Q: What does RPBE on r2SCAN+rVV10 geometries give for one Ga atom on defect-free freestanding single-layer 1T-SnS2 (remark: not checked against measurements)?
A: The through-sheet diffusion barrier from the deepest site is 3.53 eV.

Q: What does HSE06+rVV10 on r2SCAN+rVV10 geometries give for single Co atom on suspended pristine single-layer 1H-WSe2, 4% biaxial tension applied (remark: not checked against measurements)?
A: The through-sheet diffusion barrier from the deepest site is 1.22 eV.

Q: What does HSE06+rVV10 on r2SCAN+rVV10 geometries give for Cu adatom on free-standing 1H-MoSe2 monolayer with a Mo monovacancy (remark: not checked against measurements; leaving the opening costs more)?
A: The through-sheet diffusion barrier from the deepest site is 0.25 eV.

Task: estimate the HSE06+rVV10 on r2SCAN+rVV10 geometries result for one Sc atom on defect-free freestanding single-layer 1T-PtS2 (remark: not checked against measurements).
Answer: through-sheet diffusion barrier from the deepest site 2.25 eV

Task: estimate the RPBE on r2SCAN+rVV10 geometries result for isolated Nb atom on a suspended pristine GaS monolayer (remark: not checked against measurements; the top is a crossing of two electronic states; the highest hop lies on one face, not in the crossing; a lower state that displaces an atom of the sheet isn't counted).
Answer: through-sheet diffusion barrier from the deepest site 2.11 eV

Q: What does RPBE on r2SCAN+rVV10 geometries give for one Re atom on a free-standing pristine MoSe2 monolayer with the trigonal prismatic 1H structure (remark: not checked against measurements)?
A: The through-sheet diffusion barrier from the deepest site is 0.90 eV.

Q: What does r2SCAN+rVV10 give for single Ir atom on suspended pristine single-layer 1H-WSe2, 4% biaxial tension applied (remark: not checked against measurements)?
A: The through-sheet diffusion barrier from the deepest site is 1.90 eV.

Q: What does RPBE on r2SCAN+rVV10 geometries give for lone zinc atom on a free-standing one-layer GaSe membrane with one missing Se atom in the top face (remark: not checked against measurements; a lower state that displaces an atom of the sheet isn't counted)?
A: The through-sheet diffusion barrier from the deepest site is 1.28 eV.

Q: What does r2SCAN+rVV10 give for 1T-PtS2 monolayer, free-standing, with one top-side S point vacancy and one Mo atom (remark: not checked against measurements; assumes that the spin changes freely; leaving the opening costs more; a lower state that displaces an atom of the sheet isn't counted)?
A: The through-sheet diffusion barrier from the deepest site is 2.07 eV.

Task: estimate the r2SCAN+rVV10 result for one Zr atom on defect-free freestanding single-layer 1T-PtS2 (remark: not checked against measurements).
Answer: through-sheet diffusion barrier from the deepest site 2.95 eV

Task: estimate the HSE06+rVV10 on r2SCAN+rVV10 geometries result for Ca adatom on free-standing 1H-MoS2 monolayer with a Mo monovacancy (remark: not checked against measurements; assumes that the spin changes freely; leaving the opening costs more).
Answer: through-sheet diffusion barrier from the deepest site 1.76 eV

Q: What does r2SCAN+rVV10 give for one Co atom on free-standing monolayer 1T-SnS2 with one S vacancy in the upper face (remark: not checked against measurements)?
A: The through-sheet diffusion barrier from the deepest site is 2.29 eV.

Task: estimate the HSE06+rVV10 on r2SCAN+rVV10 geometries result for one Hf atom on a free-standing pristine MoS2 monolayer with the trigonal prismatic 1H structure (remark: not checked against measurements; assumes that the spin changes freely; a lower state that displaces an atom of the sheet isn't counted).
Answer: through-sheet diffusion barrier from the deepest site 2.29 eV

Task: estimate the rev-vdW-DF2 on r2SCAN+rVV10 geometries result for Cr adatom on free-standing 1L 1H-MoSe2 with a MoSe6 nanopore (one Mo and all six Se bonded to it absent) (remark: not checked against measurements; the empty opening is metastable; assumes that the spin changes freely; leaving the opening costs more; a lower state that displaces an atom of the sheet isn't counted).
Answer: through-sheet diffusion barrier from the deepest site 0.27 eV

Q: What does r2SCAN+rVV10 give for W adatom on freestanding 1H-MoS2 (monolayer) with one Mo atom substituted by Nb (remark: not checked against measurements; the path crosses beside the opening; assumes that the spin changes freely; a lower state that displaces an atom of the sheet isn't counted)?
A: The through-sheet diffusion barrier from the deepest site is 2.67 eV.

Task: estimate the HSE06+rVV10 on r2SCAN+rVV10 geometries result for one Hf atom on free-standing pristine hexagonal bilayer SiO2 (remark: not checked against measurements; assumes that the spin changes freely; a lower state that displaces an atom of the sheet isn't counted).
Answer: through-sheet diffusion barrier from the deepest site 2.55 eV

Q: What does rev-vdW-DF2 on r2SCAN+rVV10 geometries give for single tungsten adatom on a suspended hexagonal SiO2 bilayer without defects (remark: not checked against measurements; the top is a crossing of two electronic states; a lower site may be missing; assumes that the spin changes freely)?
A: The through-sheet diffusion barrier from the deepest site is 2.40 eV.

Q: What does HSE06+rVV10 on r2SCAN+rVV10 geometries give for Mo adatom on free-standing O-doped 1H-MoSe2 monolayer (one upper-face Se replaced by O) (remark: not checked against measurements; assumes that the spin changes freely)?
A: The through-sheet diffusion barrier from the deepest site is 2.11 eV.

Task: estimate the rev-vdW-DF2 on r2SCAN+rVV10 geometries result for single-atom Cd on a free-standing graphene monolayer with a C divacancy (remark: not checked against measurements).
Answer: through-sheet diffusion barrier from the deepest site 1.69 eV

Q: What does RPBE on r2SCAN+rVV10 geometries give for one Cu atom on free-standing monolayer 1H-MoS2 with one Mo vacancy (remark: not checked against measurements; the saddle is unconfirmed; leaving the opening costs more; this method shows no barrier at that structure)?
A: The through-sheet diffusion barrier from the deepest site is -0.05 eV.

Task: estimate the r2SCAN+rVV10 result for isolated Y atom on a suspended pristine InSe monolayer (remark: not checked against measurements; a lower state that displaces an atom of the sheet isn't counted).
Answer: through-sheet diffusion barrier from the deepest site 1.93 eV

Q: What does RPBE on r2SCAN+rVV10 geometries give for isolated Au atom on a suspended pristine InSe monolayer (remark: not checked against measurements; may not be converged)?
A: The through-sheet diffusion barrier from the deepest site is 1.69 eV.

Task: estimate the RPBE on r2SCAN+rVV10 geometries result for Ni single atom on free-standing 1L 1T-PtSe2 with one V_Pt (remark: not checked against measurements; a much deeper state that heals the lattice may be missing; a lower state that displaces an atom of the sheet isn't counted).
Answer: through-sheet diffusion barrier from the deepest site 1.28 eV

Task: estimate the HSE06+rVV10 on r2SCAN+rVV10 geometries result for one Sr atom on defect-free freestanding single-layer 1T-SnS2 (remark: not checked against measurements).
Answer: through-sheet diffusion barrier from the deepest site 2.92 eV